compound & system & theory & remark & Bader effective charge of titanium in the ground state [e] & atoms-in-molecules (AIM) charge on Ti with the core vacancy present and its charge counted [e] \\
\hline
bare C54-TiSi2(001) & surface Ti atom (bonded to H and 8 Si, and to Ge of the adsorbate; level with the adsorbate-free surface's top heavy atom; one of 2 alike) beside intact adsorbed GeH4, coverage 0.64 per nm² & r2SCAN on r2SCAN+rVV10 geometries & the thin slab distorts; the surface is metastable, as it has a lower form; partly dissociated, with a bond stretched by over 18%; at best metastable, as a reacted form is lower & 1.30 & 0.90 \\